DFT results

Stillinger-Weber (force field) gives Cd₂ZnSeTe₂ (space group Imm2, no. 44) (+2% isotropic strain within the (100) plane) an energy relative to the unstrained structure of 6.270 meV atom⁻¹ and an average in-plane normal stress (+ tensile, − compressive) of 1.653 GPa.